DFT results

Crystal & Symmetry & System & Theory & Remark & Result & experiment \\
\hline
WS2 & - & sheet & hybrid DFT (HSE06) & - & computed largest E$_{g}$ near the Fermi energy 2.530 eV; computed highest occupied to lowest unoccupied eigenvalue gap 2.530 eV & - \\
(100)-oriented CdPbSe$_{2}$ surface & Pmn2$_{1}$ & 4.0-Å-thick slab & DFT (PBEsol) & - & ionisation energy 5.18 eV & - \\
(11$\bar{2}$0)-oriented SnSi$_{2}$ surface & P$\bar{3}$m1 & 6.2-Å-thick slab passivated with hydrogen & DFT (PBE) & - & electron affinity 3.38 eV & - \\
In$_{4}$AsSb$_{3}$ & P$\bar{4}$3m & - & hybrid DFT (HSE06) & - & computed band gap 0.23 eV & - \\
BeCdSn$_2$P$_4$ & I-4, no. 82 & - & r2SCAN+D3(BJ) & doubtful & static ε$_{r}$ 12.6 & - \\
ZnGaInO$_{4}$ & R3m & - & DFT (PBE) & - & volume 12.1 Å^3/atom & - \\
Mo3S4Se2 & Cm & sheet, 1 layer & PBE+D3(BJ) & - & cleaving energy 0.54 J/m² & - \\
(001)-oriented rock-salt PbTe surface & Fm$\bar{3}$m & 9.7-Å-thick slab & DFT (PBEsol) & - & ionisation energy 4.55 eV & PbTe (Fm-3m): ionisation energy = 5 eV (photoemission threshold) \\